DFT results

With r2SCAN+rVV10, we obtain for K3PS4 (space group Pnma) a bulk modulus K of 22 GPa.
With r2SCAN meta-GGA, we obtain for lutetium oxide hydroxide (space group P21/m, #11) a ρ_calc of 8.35 g/cm³, a signed distance to the hull of all other phases (positive above) of -19 meV atom⁻¹ and a cohesive energy (E_coh) of 5.93 eV per atom.